First-principles data

crystal & system & method & remark & mean distance from Si to 6 O neighbours (for the defect's Si) [Å] & net spin moment [μB] \\
\hline
cubic In$_{2}$O$_{3}$ & point defect Si$_\text{In}$, defect charge +1, S$_{6}$ point symmetry & r2SCAN & further local modes may be missing & 1.862 & 0 \\